At the GGA-PBEsol level, Sc3AlGeO8 (space group Cm) shows a bulk modulus B of 138 GPa. At the DFT-LDA level, rhombohedral cadmium tin chloride CdSnCl<sub>6</sub> (space group R-3) shows an average electron effective mass of 0.40 mₑ. According to TM, Ac2SH4 (space group R-3m) has an average electron effective mass of 0.60 mₑ. According to vdW-DF3-opt1, cubic Cu-Ga compound Cu<sub>7</sub>Ga (space group Fm-3m) (remark: doubtful: the k-mesh, or the interpolation on it, may be too coarse) has an average DOS within approximately ±0.2 eV of the Fermi level of 0.251 states/eV per atom. According to GGA-PBEsol, tetragonal Mg-Pd-In compound Mg<sub>4</sub>Pd<sub>3</sub>In (space group P4/mmm) has an average DOS within approximately ±0.2 eV of the Fermi level of 0.358 states/eV per atom. At the HSE06 hybrid DFT level, orthorhombic tin silicide SnSi<sub>7</sub> (space group Amm2) shows a calculated VBM–CBM gap of 0.8 eV. According to CAM-B3LYP, wurtzite boron monoarsenide (-3% axial strain in the [0001] direction) has a calculated VBM–CBM gap of 4.5 eV. When unstrained BAs (zincblende, F-43m) is measured, the band gap is 1.82 eV. According to GGA-PBEsol, Ca2In2I3Cl3 (space group Cm) has an E<sub>form</sub> of -1.6 eV per atom. At the r2SCAN meta-GGA level, trigonal Ge1 Sn2 (space group P3m1) shows a lattice parameter a of 4.447 angstrom, a c of 21.84 angstrom, a mass per unit volume of 5.506 g/cm³, a ⟨d<sub>NN</sub>⟩ of 2.683 angstrom, a distance from tin to the closest atom in its first coordination shell of 2.651 angstrom and a d<sub>max</sub> from Sn to its first coordination shell of 2.839 angstrom. At the DFT-LDA level, monoclinic Li2 S2 Se2 Sn1 Zn1 (space group C2) shows an average electron effective mass of 0.19 mₑ. According to vdW-DF, Pd4Sn (space group Cmmm) has a lowest zone-center optical phonon frequency (negative if imaginary) of 90.58 cm-1. According to SOGGA, Sn3Ge3Se4Te2 (space group Cm) has a volume per atom of 25 Å3/atom. According to HSE06 hybrid DFT, rhombohedral magnesium mercury sulfide Mg<sub>2</sub>Hg<sub>5</sub>S<sub>7</sub> (space group R3m) has a lowest zone-center optical phonon frequency (negative if imaginary) of 17.74 cm-1. At the evGW@r²SCAN level, monoclinic scandium indium aluminum nitride Sc<sub>2</sub>InAlN<sub>4</sub> (space group Pm) (under biaxial strain of +0.5% in the (010) plane) shows a calculated VBM–CBM gap of 3.1 eV. At the HSE06 hybrid DFT level, monoclinic B1 Ga2 In1 P4 (space group Pm) shows a calculated VBM–CBM gap of 1.2 eV. At the HSE06 hybrid DFT level, LiCu2VSe2S2 (space group P2) shows an average bond length from Se to its 4 closest atoms of 2.435 angstrom and an average bond length from S to its 4 closest atoms of 2.299 angstrom. According to GGA-PBEsol, tetragonal Ag1 F1 Pb1 Te1 (space group P4/nmm) (under 1.5 GPa) has a static k value of 50. At the r2SCAN meta-GGA level, TiGeSi (space group P4/mmm) (on the lattice of WGeSi) shows a ⟨d<sub>NN</sub>⟩ of 2.598 angstrom and an average distance from the Ti site to its 10 nearest neighbors of 2.666 angstrom. At the AM05 level, orthorhombic Cs-Cu-Au-Ag compound Cs<sub>4</sub>Cu<sub>2</sub>AuAg (space group Pmm2) (remark: doubtful: it relaxed to a cell whose proportions differ from the given one's by over 8%) shows an excess enthalpy over a mechanical mixture of Pmm2 Cs<sub>4</sub>Au<sub>3</sub>Ag and Pmm2 Cs<sub>4</sub>Cu<sub>3</sub>Ag of -9.502 meV per atom. According to DFT-LDA, Mg2HgZnTeSe3 (space group Pmm2) has an average electron effective mass of 0.10 mₑ. At the HSE06 hybrid DFT level, GaAl2As3 (space group P3m1) (-2% biaxial strain in the (10-10) plane) shows a calculated lowest direct bandgap of 2.017 eV. According to HSE06 hybrid DFT, monoclinic rubidium thallium tantalum oxide RbTl<sub>2</sub>TaO<sub>4</sub> (space group Cm) has an E<sub>form</sub> of -1.9 eV per atom. At the r2SCAN meta-GGA level, triclinic rubidium aluminum bromide RbAlBr<sub>6</sub> (space group P1) (remark: without LO-TO splitting) shows a highest phonon wavenumber at q = 0 (without LO–TO splitting) of 409 cm-1. According to MACE-MPA-0 (machine-learned potential), ZrNiGe (space group P-62m) has a modulus of rigidity (Hill average) of 77.08 GPa, an E<sub>VRH</sub> of 198.1 GPa, an elastic tensor component C<sub>11</sub> of 221.8 GPa, an elastic tensor component C<sub>12</sub> of 103.5 GPa, an elastic tensor component C<sub>13</sub> of 123.7 GPa and an elastic tensor component C<sub>33</sub> of 241.2 GPa. According to PBEsol+D3(BJ), Sn7GeAs8Se8 (space group P2) (at 3 GPa) has a calculated lowest direct bandgap of 1.101 eV. According to HSE06 hybrid DFT, trigonal zirconium oxide Zr<sub>2</sub>O (space group P-31m) has a calculated VBM–CBM gap of 0.0 eV. At the PET-OMAD-S (machine-learned potential) level, trigonal Bi1 O2 S1 Y1 (space group P3m1) (at the lattice parameters of LaBiO<sub>2</sub>S) (remark: without LO-TO splitting) shows a highest phonon wavenumber at q = 0 (without LO–TO splitting) of 403 cm-1. At the rVV10 level, trigonal S4 Se2 Ti2 Zr1 (space group P3m1) (under biaxial strain of -0.5% in the (0001) plane) shows a volume per atom of 22 Å3/atom. At the rMS-RPBEl level, rhombohedral As1 H4 P3 Ra4 (space group R3m) shows an E<sub>form</sub> of -0.7 eV per atom. At the PBEsol+SOC level, hexagonal niobium diboride (under biaxial strain of +0.8% in the (10-10) plane) (remark: without LO-TO splitting) shows a highest phonon wavenumber at q = 0 (without LO–TO splitting) of 814 cm-1. According to EV93, AuCa$_{2}$N (space group #166) has a calculated lowest direct bandgap of 0.977 eV. At the HSE06 hybrid DFT level, orthorhombic Zr-Ta-Al compound Zr<sub>4</sub>TaAl (space group Amm2) shows a bulk modulus B of 108 GPa.